Computed values

formula	symmetry	case	theory	distance between the Ga-Sb neighbours that the load stretches most (at 0% tensile strain) [Å]	distance between the Ga-Sb neighbours that the load stretches most (at 1% tensile strain) [Å]	distance between the Ga-Sb neighbours that the load stretches most (at 2.5% tensile strain) [Å]	distance between the Ga-Sb neighbours that the load stretches most (at 5% tensile strain) [Å]	distance between the Ga-Sb neighbours that the load stretches most (at 7.5% tensile strain) [Å]	distance between the Ga-Sb neighbours that the load stretches most (at 10% tensile strain) [Å]
cubic GaSb	F-43m, No. 216	under uniaxial tension along [100], all other stress components relaxed	r2SCAN	2.657	2.660	2.666	2.678	2.692	2.708